At the GGA-PBE level, B2 MgPd shows an energy of formation of -0.72 eV per atom.
According to GGA-PBEsol, tetragonal PSn2 (I4_1/amd, no. 141) has a density of states within about 0.2 eV of the Fermi level of 0.370 states/eV per atom.